First-principles data

Formula	Symmetry	Method	r2SCAN electron mean free path at 300 K [nm]
SnLaLi₂	#225	phonons alone in r2SCAN, at 300 K	6.1
CdAu₂	#71	phonons alone in r2SCAN, at 300 K	12.8
In₂Cu	#123	phonons alone in r2SCAN, at 300 K	10.3
Al₃NiMgCa	#63	phonons alone in r2SCAN, at 300 K	12.7